First-principles data

Q: What does HSE give for the monoclinic CdLiRbS2(010) surface [No. 12] (8.4 Å slab)?
A: The surface energy is 0.39 J/m².

Q: What does SevenNet-0 (machine-learned potential) give for oxygen incorporated on the nitrogen sublattice in trigonal CNSc3Sn [No. 164] (1 of 6 replaced)?
A: The substitution energy is -2.34 eV.

Task: estimate the r²SCAN result for the (010) surface of In2Ga2N3As [Cm] (5.1 Å film).
Answer: surface energy 0.85 J/m²

Q: What does HISS give for monoclinic S10SnW4 [No. 8] (remark: doubtful: the gap is so narrow that the bands may be inverted)?
A: The mean electron effective mass is 0.25 electron masses.

Task: estimate the r²SCAN result for the rhombohedral GdOPZn(11-20) surface [No. 166] (7.8 Å slab).
Answer: largest spin moment on one atom 6.899 μB

Q: What does HSE give for neutral interstitial nitrogen in rhombohedral Mo3N4Zr3 [No. 155] (pure-element reservoirs, 40-atom supercell) (remark: doubtful: it includes the strain energy of another functional's geometry)?
A: The formation energy is -0.77 eV.

Task: estimate the HSE result for neutral hydrogen in an interstitial position in monoclinic Al3As4Ga4P3 [No. 8] (28 atoms/cell).
Answer: calculated widest gap near the Fermi level 0.955 eV, calculated gap between filled and empty levels 0.467 eV, net spin moment of the cell 1 μB and largest spin moment on one atom 0.082 μB

Q: What does GGA-PBEsol give for Zn substituting for In in InSn [Pmmn] (6.25% Zn)?
A: The density of states within about 0.4 eV of the Fermi level is 0.470 states/eV per atom.

Task: estimate the LDA+U result for trigonal Ba5Co5O14 [No. 164] (remark: doubtful).
Answer: calculated widest gap near the Fermi level 0.322 eV

Q: What does SevenNet-l3i5 (machine-learned potential) give for tetragonal Ga2HfZr2 [No. 127] (remark: without LO-TO splitting)?
A: The highest zone-center phonon frequency is 257 cm⁻¹.

Task: estimate the HSE result for hafnium incorporated on the scandium sublattice (site 2 of 5) in triclinic scandium(III) telluride [No. 2] (1 of 16 replaced) (remark: doubtful: it includes the strain energy of another functional's geometry).
Answer: substitution energy 1.55 eV

Task: estimate the AM05 result for hafnium incorporated on the zinc sublattice in ilmenite-type zinc metatitanate [No. 148] (12.5% Hf-doped).
Answer: calculated widest gap near the Fermi level 2.959 eV and calculated gap between filled and empty levels 0.000 eV
As measured, undoped ZnTiO3 (R-3) has a band gap of 3.06 eV.

Task: estimate the optB88-vdW result for the (010) surface of Sc2Pt2Ga3Al [Cm] (8.4 Å film).
Answer: work function 4.64 eV

Task: estimate the HISS result for SrTcO3 [C2/m].
Answer: calculated band gap 2.13 eV

Task: estimate the MACE-MPA-0 (machine-learned potential) result for cubic Ba2CaFeO6 [No. 225].
Answer: longitudinal speed of sound in a polycrystal 5.330 km/s, transverse speed of sound in a polycrystal 2.845 km/s and elastic Debye temperature 387.9 K

Task: estimate the HSE result for tetragonal Pt2RhZn [No. 139].
Answer: density of states within about 0.2 eV of the Fermi level 0.375 states/eV per atom, spin polarisation near the Fermi level 31.69 % and largest spin moment on one atom 1.032 μB